| formula | symmetry | functional | rigidity modulus [GPa] | Young modulus [GPa] |
|---|---|---|---|---|
| trigonal ZrOs8B | #162 | DFT-r2SCAN | 117 | 316 |
| orthorhombic LiCr4GaC2 | #51 | DFT-r2SCAN | 93 | 218 |
| CuPd2F6 | P21/c | r2SCAN+rVV10 | 24 | 64 |
| BiCoO3 | Cc | r2SCAN+U | 46 | 120 |